When Sn_{In} in tetragonal AgInTiZn (space group P4mm) (1 in every 8 substituted) is calculated with HSE06, the DOS within ~0.4 eV of EF is 0.398 states/eV per atom. When Au_{Ag} (site 3 of 4) in trigonal Ag₄Cu₅ (space group P3m1) (6.25% Au doping) is calculated with PBEsol, the DOS within ~0.4 eV of EF is 0.280 states/eV per atom. We ran HSE06 on Sc_{Mg}⁰ (next to 2 La, 10 Mg and 2 Sc) in tetragonal LaMg₆Sc (space group P4/mmm) (simulation box of 32 atoms) and found that its DOS within ~0.4 eV of EF is 0.491 states/eV per atom. We ran r²SCAN on Se (space group Pm-3m) and found that its DOS within ~0.4 eV of EF is 0.491 states/eV per atom. When V_{Se}⁰ (site 1 of 5) in monoclinic Se₅TeZn₆ (space group Cm) (pure-element reservoirs, 36-atom supercell) is calculated with r²SCAN, the defect formation energy is 3.8 eV. We ran HSE06+D3(BJ) on Y6Si2CI6 (space group C2/m) (remark: doubtful: it includes the strain energy of another functional's geometry) and found that its enthalpy of mixing ΔH_mix from the R-3m end members Y₂CI₂ and Y₂SiI₂ is 25.35 meV per atom. We ran r2SCAN+D3(BJ)-ATM on Al_{Be} in monoclinic BeF₄Sr (space group P2₁/c) (1 in every 8 substituted) and found that its total spin magnetic moment of the cell is 1 Bohr magnetons and its largest local magnetic moment (spin contribution) is 0.089 Bohr magnetons. We ran mTASK on orthorhombic BeTe₂Zn (space group Pmc2₁) and found that its CBM effective mass is 0.32 m₀. We ran HSE06 on rhombohedral Al₅In₃P₈ (space group R3m) and found that its computed widest band gap in the vicinity of the Fermi level is 1.921 eV and its computed electronic gap between occupied and empty levels is 1.921 eV. When orthorhombic MoTa₃ (space group Immm) is calculated with r²SCAN, the DOS within ~0.4 eV of EF is 0.904 states/eV per atom. When a (11-20) slab of hexagonal FeH₃Na (space group P6₃/mmc) (10.0-Å-thick slab) is calculated with HSE06 (remark: doubtful: the run may have ended in a false, metastable or unconverged electronic or spin state), the work function is 3.0 eV. We ran r2SCAN+SOC on neutral antisite U on the Fe sublattice (site 2 of 2) in UFe8Al4 (space group C2/m, No. 12) (supercell size: 26 atoms) (remark: doubtful) and found that its DOS within ~0.4 eV of EF is 0.679 states/eV per atom, its total spin magnetic moment of the cell is 22.27 Bohr magnetons, its largest local magnetic moment (spin contribution) is 2.586 Bohr magnetons and its max. abs. orbital moment on a single atom is 0.853 Bohr magnetons. When the (110) surface of BaSrIn (space group F-43m) (5.8 Å film) is calculated with HSE06 (remark: doubtful: it includes the strain energy of another functional's geometry), the specific surface energy is 0.4 J m-2. When Ni_{Ga}⁰ (4-fold site) in tetragonal Ga₃Ni₄SiY₂ (space group P-4m2) (simulation box of 30 atoms) is calculated with HSEsol, the DOS within ~0.4 eV of EF is 0.492 states/eV per atom. We ran SevenNet-0 (machine-learned potential) on cubic BiRb₃ (space group Fm-3m) and found that its atomic volume is 47 Å³ per atom. When V_{Ba}⁰ (6-fold site) in rhombohedral Ba₄BrHN₂ (space group R-3m) (simulation box of 32 atoms) is calculated with GW (G₀W₀@r2SCAN) (remark: doubtful), the computed widest band gap in the vicinity of the Fermi level is 1.083 eV and the computed electronic gap between occupied and empty levels is 1.083 eV.